DFT results

r2SCAN+rVV10 predicts that a surface In atom (bonded to 5 O, and to N of the adsorbate; 1.6 Å below the adsorbate-free surface's top heavy atom) beside the adsorbed product of the step O-H* + SiH(NMe2)3 → O-SiH(NMe2)2* + HNMe2 on bixbyite (Ia-3) In2O3 with a hydroxylated (111) face carrying bridging OH at an areal density of 3.4 nm⁻² (surface coverage 0.56 nm⁻²) (remark: the product may have lower forms) has a shortest bond length In-O of 2.12 Å, a longest bond length In-O of 2.27 Å and a bond length In-N (to the adsorbate) of 2.44 Å.